compound & case & theory & remark & core-level O 1s binding-energy shift (relative to its element's mean in the defect-free film) [eV] \\
\hline
amorphous In-Ga-Zn oxide (In:Ga:Zn = 10:1:1) & O atom (neighbours Ga at 1.90 Å (which has 4 O), In at 2.15 Å (5 O), In at 2.17 Å (5 O)), defect-free, quenched sample 7 & r²SCAN ΔSCF & not checked against measurements; a learned potential made the glass & 0.19 \\